## OsAl [Pm-3m], freestanding [110]-oriented nanowire, 0.45 nm in diameter,, 5 atoms/cell, cell formula Al3Os2
RPBE on rescaled r2SCAN geometries results
remark: not checked against measurements; partly reconstructed from the ideal cut
energy per atom relative to the bulk crystal at 0 K (excess atoms referenced to Al metal): 1.516 eV per atom
excess energy per unit nominal surface area at 0 K with metallic aluminum as the reference for surplus atoms: 1.98 J m⁻²

## HfN [Fm-3m], freestanding (100) thin film (t = 1.35 nm), 6-atomic-layer-thick film
r2SCAN results
remark: not checked against measurements
E − E_bulk per atom at 0 K: 0.173 eV per atom
excess energy per unit nominal surface area at 0 K: 1.64 J m⁻²

## Cu2Al3 [P-3m1], freestanding [2-1-10]-oriented nanowire, 0.47 nm in diameter,, 5 atoms/cell, cell formula Al3Cu2
PBEsol on rescaled r2SCAN geometries results
remark: not checked against measurements; run without spin, though it may be magnetic
E − E_bulk per atom at 0 K: 1.285 eV per atom
excess energy per unit nominal surface area at 0 K: 1.69 J m⁻²